Computed values

At the PBE0 level, a Ga-on-Sn substitution in Mg2Sn2GeO8 (C2/m) (1 in 4) shows a calculated energy of the lowest unoccupied state relative to the highest occupied state of 2.822 eV, a M_tot per cell of 1 μ_B and a max. atomic spin moment m_s of 0.782 μ_B.
At the r2SCAN+D4 level, neutral interstitial Hg in HgSe (Pnma) (32-atom cell) shows a calculated energy of the lowest unoccupied state relative to the highest occupied state of 0.147 eV.
According to r2SCAN+D3(BJ), a Fe-on-Mo substitution (site 3 of 4) in WMo4S8Se2 (Cm) (1 in 12) has a calculated energy of the lowest unoccupied state relative to the highest occupied state of 0.000 eV.
At the HSE06 level, a neutral Nb vacancy defect (site 4 of 4) in TaNb2P3 (Cm) (48-atom cell) shows a calculated energy of the lowest unoccupied state relative to the highest occupied state of 0.000 eV.
At the LDA level, neutral Ga on the Sb site in In2GaAsSb2 (I-4m2) (30-atom cell) shows a calculated energy of the lowest unoccupied state relative to the highest occupied state of 0.000 eV.
At the CAM-B3LYP level, a neutral In vacancy defect (site 6 of 7) in In7As3Sb4 (Cm) (42-atom cell) shows a calculated energy of the lowest unoccupied state relative to the highest occupied state of 0.000 eV and a max. atomic spin moment m_s of 0.113 μ_B.
At the HSE06 level, a Bi-on-Ge substitution in Sr3GeO5 (P-43m) (1 in 4) shows a calculated energy of the lowest unoccupied state relative to the highest occupied state of 1.493 eV, a M_tot per cell of 1 μ_B and a max. atomic spin moment m_s of 0.185 μ_B.
At the rVV10 level, SiTe (Cmc2_1) shows a calculated energy of the lowest unoccupied state relative to the highest occupied state of 0.161 eV.
At the rev-vdW-DF2 level, a neutral Sb vacancy defect (site 3 of 3) in InGa5P3Sb3 (P1) (24-atom cell) shows a calculated energy of the lowest unoccupied state relative to the highest occupied state of 0.000 eV.
At the PBEsol level, a neutral W vacancy in MnWO4 (P2/c) (24-atom cell) shows a calculated energy of the lowest unoccupied state relative to the highest occupied state of 0.000 eV.
According to PBEsol, Br substituting for Se in NaAg2TlSe2 (P-3m1) (1 in 18) has a calculated energy of the lowest unoccupied state relative to the highest occupied state of 0.000 eV.
According to HSE06, Ni substituting for Ti (6-fold site) in Ti4AlN3 (P63/mmc) (12.5% Ni) has a calculated energy of the lowest unoccupied state relative to the highest occupied state of 0.000 eV.
At the r2SCAN level, Hg3Zn2SeTe4 (Imm2) shows a calculated energy of the lowest unoccupied state relative to the highest occupied state of 0.129 eV.
According to r2SCANh, a Cu-on-Co substitution in Mn2CoAl (F-43m) (12.5% Cu) has a calculated energy of the lowest unoccupied state relative to the highest occupied state of 0.000 eV, a M_tot per cell of 66 μ_B and a max. atomic spin moment m_s of 3.801 μ_B.
At the PBEsol level, In4GaAl3Sb8 (R3m) shows a calculated energy of the lowest unoccupied state relative to the highest occupied state of 0.046 eV.
According to ωB97X, a Te-on-Cl substitution (site 1 of 2) in CaHCl2 (P-1) (1 in 20) has a calculated energy of the lowest unoccupied state relative to the highest occupied state of 6.114 eV, a M_tot per cell of 1 μ_B and a max. atomic spin moment m_s of 0.568 μ_B.
At the HSE06 level, an Ag-on-Mg substitution (site 3 of 3) in Mg5Zn3O8 (P2/m) (1 in 10) shows a calculated energy of the lowest unoccupied state relative to the highest occupied state of 1.503 eV, a M_tot per cell of 1 μ_B and a max. atomic spin moment m_s of 0.500 μ_B.
According to HSE06, a Ge-on-Al substitution (site 1 of 2) in In3AlAs4 (Pm) (1 in 4) has a calculated energy of the lowest unoccupied state relative to the highest occupied state of 0.000 eV.
According to DD-RSH-CAM, a Cd-on-vanadium substitution in MgV2O5 (Cmcm) (8.33% Cd) has a calculated energy of the lowest unoccupied state relative to the highest occupied state of 2.330 eV, a M_tot per cell of 9 μ_B and a max. atomic spin moment m_s of 0.828 μ_B.
According to LAK, a Na-on-Sn substitution in SnS2 (I4_1/amd) (1 in 8) has a calculated energy of the lowest unoccupied state relative to the highest occupied state of 0.037 eV.
According to HSE06, Ga6AlCN6 (C2) (middle pair) has a calculated energy of the lowest unoccupied state relative to the highest occupied state of 0.000 eV.
At the HSEsol level, OsTlO3 (R-3) (remark: doubtful: the cells may be in different spin or electronic states, so their differences needn't come from the stated change) shows a calculated energy of the lowest unoccupied state relative to the highest occupied state of 0.289 eV.
At the HSE06 level, an As-on-S substitution (next to 1 Th) in Cs2BaThS4 (P2/m) (12.5% As) shows a calculated energy of the lowest unoccupied state relative to the highest occupied state of 1.105 eV, a M_tot per cell of 1 μ_B and a max. atomic spin moment m_s of 0.599 μ_B.
According to HSE06, a neutral Cu vacancy defect in Ba2CuBiO6 (I4/mmm) (40-atom cell) has a calculated energy of the lowest unoccupied state relative to the highest occupied state of 0.000 eV, a M_tot per cell of 3 μ_B and a max. atomic spin moment m_s of 0.329 μ_B.
At the r2SCAN+rVV10 level, an As-on-Mo substitution in 2H-MoTe2 (1 in 8) shows a calculated energy of the lowest unoccupied state relative to the highest occupied state of 0.000 eV.
At the PBEsol level, neutral In on the Ga site in In2GaN3 (P31m) (36-atom cell) shows a calculated energy of the lowest unoccupied state relative to the highest occupied state of 0.131 eV.
At the N12 level, As substituting for Se (site 3 of 7) in TiSn3SSe7 (Pm) (1 in 14) shows a calculated energy of the lowest unoccupied state relative to the highest occupied state of 0.000 eV.
At the r2SCAN level, a neutral Bi vacancy defect in LiSc2BiO6 (R3) (40-atom cell) shows a calculated energy of the lowest unoccupied state relative to the highest occupied state of 0.652 eV.
At the r2SCAN level, a neutral Mn vacancy defect in a sheet of TiMn2S6 (27-atom cell) shows a calculated energy of the lowest unoccupied state relative to the highest occupied state of 0.157 eV.
At the SCAN+rVV10 level, HfGeSe (P4/nmm) shows a calculated energy of the lowest unoccupied state relative to the highest occupied state of 0.000 eV.
At the r2SCAN level, In3NP2 (P3m1) shows a calculated energy of the lowest unoccupied state relative to the highest occupied state of 0.000 eV.
According to PBEsol, S substituting for Sb (site 1 of 6) in In3Ga4AsSb6 (Cm) (1 in 18) has a calculated energy of the lowest unoccupied state relative to the highest occupied state of 0.000 eV.